{"compound": "NiRuTa2", "space_group": "P4/mmm, tetragonal", "method": "HSE06", "bulk modulus B0 [GPa]": 247}
{"compound": "InYS2", "space_group": "R-3m, rhombohedral", "method": "WC", "bulk modulus B0 [GPa]": 52}
{"compound": "NaZnSb (sodium zinc antimonide)", "space_group": "F-43m, cubic", "method": "PBEsol", "bulk modulus B0 [GPa]": 38}
{"compound": "AlCu4Hf", "space_group": "F-43m, cubic", "method": "PBEsol", "bulk modulus B0 [GPa]": 156}
{"compound": "Bi2CuLa", "space_group": "P4/nmm, tetragonal", "method": "HSE06", "bulk modulus B0 [GPa]": 61}
{"compound": "Si3C2Ge", "space_group": "Imm2", "method": "PBEsol", "bulk modulus B0 [GPa]": 157}
{"compound": "OsMgO4", "space_group": "P2/c, monoclinic", "method": "MACE-MPA-0 (machine-learned potential)", "bulk modulus B0 [GPa]": 114}
{"compound": "half-Heusler PtMgSb", "space_group": "F-43m, cubic", "method": "r2SCAN", "bulk modulus B0 [GPa]": 106}
{"compound": "MgBaPO4F", "space_group": "C2/c, monoclinic", "method": "PBEsol", "bulk modulus B0 [GPa]": 88}
{"compound": "AlSc4YN6", "space_group": "P-3m1, trigonal", "method": "r2SCAN", "bulk modulus B0 [GPa]": 208}
{"compound": "RuMoSi", "space_group": "I4mm, tetragonal", "method": "PBEsol", "bulk modulus B0 [GPa]": 277}
{"compound": "BiNiLa", "space_group": "F-43m, cubic", "method": "PET-OMat-S (machine-learned potential)", "bulk modulus B0 [GPa]": 67}